First-principles data

Task: estimate the TASK result for a two-dimensional crystal of ordered Hf0.25Zr0.25Ti0.5Se2.
Answer: valence band maximum below the vacuum level 5.69 eV

Task: estimate the HISS result for a sheet of Hf3TiSe8.
Answer: valence band maximum below the vacuum level 6.32 eV

Task: estimate the BLYP result for a sheet of CdBr2 (+2% uniaxial strain in its plane, at right angles to a shortest lattice vector, other dimensions held).
Answer: valence band maximum below the vacuum level 7.22 eV

Q: What does LDA give for a sheet of Sn2HfS6?
A: The valence band maximum below the vacuum level is 6.80 eV.

Task: estimate the r²SCAN result for a two-dimensional crystal of ZrSSe (remark: doubtful).
Answer: valence band maximum below the vacuum level 6.81 eV

Q: What does r²SCAN give for a sheet of Hf4Se3Te5?
A: The valence band maximum below the vacuum level is 4.92 eV.

Task: estimate the r²SCAN result for a sheet of WMoO6 (remark: doubtful).
Answer: valence band maximum below the vacuum level 8.53 eV

Q: What does LDA give for a two-dimensional crystal of ordered GaTe0.25Se0.25S0.5 (uniaxial Δa/a_0 = -0.75%, with a the shortest lattice vector) (remark: doubtful)?
A: The valence band maximum below the vacuum level is 5.63 eV.